DFT results

Compound, Space group, Case, Theory, Result
CdGaAlSiAs4, P-421m, -, r2SCANh, computed lowest direct bandgap 1.81 eV; computed band-gap energy (incl. SOC) 1.73 eV; theoretical density 4.80 g cm⁻³; decomposition energy (negative if stable) 9 meV/atom
Ta5IrSi2, I4/mcm, -, r2SCAN, theoretical density 14.75 g cm⁻³; cohesion energy 7.59 eV atom⁻¹; electronic density of states at the Fermi level N(E_F) 0.589 per eV per atom
TaVO5, Pnma, -, "r2SCAN+U, of the electrons alone, at long wavelengths", birefringence Δn 0.032; RI 2.093
Sc2Hf4C7, I4/mmm, -, linear response in PBEsol, electron-phonon coupling constant λ 0.33
ScCu3Al2, P63/mmc, -, r2SCAN, incompressibility 118 GPa
PbV4O9, P4/n, temperature: 300, r2SCAN+U, "4-phonon to total scattering rate ratio τ_4ph⁻¹/τ_tot⁻¹ for heat-carrying modes (phonon BTE, r2SCAN+U, 300 K) 8.7 %; phonon mean free path at 50% cumulative lattice thermal conductivity at room temperature (BTE, r2SCAN+U) 34.2 nm"
Zr8Re, C2/m, (10-1) surface, r2SCAN, WF 3.85 eV
Cd2SiO4 (cadmium orthosilicate), R-3, -, r2SCAN0, low-frequency dielectric constant 7.8